Calculated properties

Within r²SCAN+rVV10, C6H5NO7PbS [P-1] is found to have a field gradient Vzz (S) of 2.12 ×10²¹ V/m², a field gradient's asymmetry (S) of 0.97, a quadrupole coupling size (S) of 3.56 MHz and a highest NQR line (S) of 2.04 MHz. Pd4Bi [Imma] was studied in r2SCAN, where its absorption of a small sphere in water (400 to 700 nm) equals 15 μm²/μm³ and its absorption of a small sphere in water (700 to 1350 nm) equals 4.0 μm²/μm³. BaYTl2 [P4/mmm] was studied in r2SCAN, where its energy of formation equals -0.50 eV/atom. Tl6PoO6 [R-3] was studied in r²SCAN shifted to the HSE06 gap, where its theoretical onset above band gap equals 0.10 eV, its onset of direct absorption at 10 per μm equals 2.63 eV, its direct absorption at 589 nm equals 0.00 per μm and its efficiency of an ideal solar cell 0.5 μm thick by direct absorption equals 17.4 %. Dy2AuAl6Si4 [R-3m] was studied in r2SCAN, where its mean Bader basin volume (Dy) equals 17.6 Å³, its mean Bader basin volume (Au) equals 38.6 Å³, its mean Bader basin volume (Al) equals 7.9 Å³ and its mean Bader basin volume (Si) equals 33.2 Å³. Within r²SCAN+rVV10 shifted to the HSE06 gap, Sm(OH)2Br [P21/m] is found to have a refractive index at long wavelengths of 1.91, an electronic permittivity of 3.65, a refractive index at 589 nm of 1.94, a birefringence at long wavelengths of 0.050, a birefringence at 589 nm of 0.052 and a Abbe number of 42. La2Cd2SbPO2 [P4mm] was studied in HSE06, where its theoretical least direct gap equals 1.40 eV, its theoretical band gap with spin-orbit coupling equals 1.23 eV and its theoretical least direct gap with spin-orbit coupling equals 1.23 eV. Within r2SCAN, YPt2Al5 [Immm] is found to have an absorption of a small sphere in water (400 to 700 nm) of 13 μm²/μm³ and an absorption of a small sphere in water (700 to 1350 nm) of 4.8 μm²/μm³.